{"formula": "Ag2HgZnBr4", "sg": "I-42m", "case": "(213) surface", "xc": "r²SCAN", "remark": "perhaps lowered by a distortion", "surface energy [J/m²]": 0.0}
{"formula": "Co3CuBeSi3", "sg": "R3, rhombohedral", "case": "(10-11) surface, non-spin-polarized", "xc": "r²SCAN", "surface energy [J/m²]": 2.0}
{"formula": "Re3B", "sg": "R-3c, rhombohedral", "case": "(01-12) surface", "xc": "r²SCAN", "surface energy [J/m²]": 2.4}
{"formula": "Ni2Pd4In", "sg": "Cmmm", "case": "(100) surface", "xc": "PBEsol", "surface energy [J/m²]": 1.8}
{"formula": "Zr8CoPd6Au2Pb8", "sg": "P-42m", "case": "(001) surface", "xc": "PBEsol", "surface energy [J/m²]": 1.4}
{"formula": "V2Fe4BeSi", "sg": "R-3m, rhombohedral", "case": "(01-18) surface, non-spin-polarized", "xc": "r²SCAN", "surface energy [J/m²]": 3.4}
{"formula": "K5Ag8ScF32", "sg": "P422, tetragonal", "case": "(1 0 1) surface", "xc": "r²SCAN", "remark": "perhaps lowered by a distortion", "surface energy [J/m²]": 0.3}
{"formula": "Cr6GaGe", "sg": "Pm-3, cubic", "case": "(1 1 0) surface", "xc": "r²SCAN", "surface energy [J/m²]": 1.8}
{"formula": "Mn3NiSi", "sg": "P213, cubic", "case": "(2 2 1) surface", "xc": "r²SCAN", "surface energy [J/m²]": 1.8}
{"formula": "KBa3Ir2NbO12", "sg": "R3m, rhombohedral", "case": "(01-12) surface", "xc": "r²SCAN", "surface energy [J/m²]": 0.9}
{"formula": "Cu2P", "sg": "Fm-3m, cubic", "case": "(3 3 1) surface", "xc": "r²SCAN+rVV10", "surface energy [J/m²]": 1.2}
{"formula": "LiFeAlH6", "sg": "P31c, trigonal", "case": "(10-11) surface, non-spin-polarized", "xc": "r²SCAN", "remark": "perhaps lowered by a distortion", "surface energy [J/m²]": 0.8}